C4 Nb1 Zr4(001) surface in No. 87, 4.7 Å slab; HSE12s (remark: doubtful: it includes the strain energy of another functional's geometry); surface energy σ: 1.8 J m⁻²
ytterbium dibromide(110) surface in No. 60, 10.1 Å slab; HSE06 hybrid DFT; surface energy σ: 0.2 J m⁻²
AgZnInSe3 in Cm, (010) surface, 8.3 Å film; HSE06 hybrid DFT; surface energy σ: 0.3 J m⁻²
ordered In0.25Ga0.75P0.25As0.75(010) surface in No. 1, 4.0 Å slab; optPBE-vdW (remark: doubtful: it includes the strain energy of another functional's geometry); surface energy σ: 0.5 J m⁻²
Au1 In4 Sb1(11-20) surface in No. 166, 9.2 Å slab; r2SCAN+SOC (remark: doubtful: it includes the strain energy of another functional's geometry); surface energy σ: 0.5 J m⁻²
Ga1 Ni1 V1(110) surface in No. 107, 11.3 Å slab; r2SCAN+rVV10; surface energy σ: 2.2 J m⁻²
Y3Cu4Zn2 in C2/m, (110) surface, 3.9 Å film; DFT (PBEsol); surface energy σ: 1.5 J m⁻²
Cd1 Fr1 P1(100) surface in No. 129, 9.0 Å slab; HSE06 hybrid DFT; surface energy σ: 0.4 J m⁻²
ZrAg5 in P4/mmm, (110) surface, 6.2 Å film; DFT (PBEsol); surface energy σ: 1.3 J m⁻²
CsK2Cl3 in Immm, (010) surface, 13.1 Å film; DFT (PBEsol); surface energy σ: 0.1 J m⁻²
CoNiCu2 in P3m1, (11-20) surface, 6.2 Å film; HSE06 hybrid DFT (remark: doubtful: it includes the strain energy of another functional's geometry); surface energy σ: 1.5 J m⁻²
Ta2NiSi2 in C2/m, (100) surface, 8.3 Å film; MACE-MPA-0 (machine-learned potential); surface energy σ: 2.6 J m⁻²